Crystal; Space group; Case; Functional; Remark; Magnetic moment per atom [μ_B/atom]
Hf2TiIrO8; Cmm2; (100)-oriented surface, 10.0 Å film; r2SCAN; -; 0.08
RuCo3; P-3m1; -; HSEsol; -; 1.51
CuNb2O6; P-1; (100)-oriented surface, 3.6 Å film; PBEsol+SOC; not the ground state; 0.11
Sr2CoPtO6; I4/m; (100)-oriented surface, 7.9 Å film; PBEsol; -; 0.33
CoNiCu; P4/nmm; (100)-oriented surface, 3.7 Å film; r2SCAN+SOC; -; 0.92
Sc3MnAl3Si2; P-62m; (10-10) surface, 5.7 Å film; r2SCAN; not the ground state; 0.37
V3S4; C2/m; -; LDA (VWN); -; 0.26
Mn7As2P2; Amm2; -; BEEF-vdW; -; 1.53
IrCo2NiGa4; R-3m; -; r2SCAN; -; 0.27
LaPdMnGe2; I-4m2; (100)-oriented surface, 4.2 Å film; LDA+SOC; -; 0.58
TlMnVCl6; P312; -; HSE06; -; 0.78
YCr2O6; P-31m; (11-20)-oriented surface, 9.8 Å film; r2SCAN; -; 0.33
BaCo2Ge2; I4/mmm; (100)-oriented surface, 4.0 Å film; PBEsol+SOC; doubtful; 0.00
Fe5As; Cmmm; (010)-oriented surface, 5.9 Å film; r2SCAN; -; 2.46
Cd4FeOTe4; I-4; -; PBEsol; -; 0.40
CsEuS2; R-3m; -; PBEsol; -; 1.50
Fe6Ga; R-3m; (0001)-oriented surface, 11.4 Å film; HISS; doubtful: the cells may be in different spin or electronic states, so their differences needn't come from the stated change; 2.51
MnRu3Ir2; P2/m; -; PBEsol; -; 0.21
VCr2; I4/mmm; (001)-oriented surface, 4.3 Å film; r2SCAN; doubtful; 2.06
CoCu2Al4; R-3m; (11-20)-oriented surface, 4.1 Å film; r2SCAN+rVV10; -; 0.29
LiRaFeF6; P312; (11-20)-oriented surface, 8.0 Å film; EV93; -; 0.56
DyCuOSe; P4/nmm; -; r2SCAN; not the ground state; 1.25
Co2ZnAl3; P4/mmm; (110)-oriented surface, 8.1 Å film; PBEsol; -; 0.02
LaCo2AsN; Cmcm; (100)-oriented surface, 3.7 Å film; HSEsol; -; 0.87
Fe4PtNi; Pmmm; (110) surface, 8.3 Å film; PBEsol; doubtful; 2.03
Mn2Fe2NiPd2; I4mm; -; r2SCAN; -; 1.54
Ir4Co; I4/m; -; r2SCAN; -; 0.47
NiCr2S4; C2/m; (001)-oriented surface, 5.1 Å film; r2SCAN; doubtful; 0.57
BaAgSb; -; slab cut parallel to the (100) plane, about 7 Å thick (on the ordered crystal's own axes), with Cu for the outermost Ag; HISS; -; 0.01
Ba2PrSbO6; R-3; (10-10) surface, 3.5 Å film; PBEsol+SOC; -; 0.19
TiMnO4; P2/c; (001)-oriented surface, 9.7 Å film; r2SCAN; not the ground state; 0.50
BaTiNiAs2; -; slab cut parallel to the (100) plane, about 12 Å thick; PBEsol; -; 0.06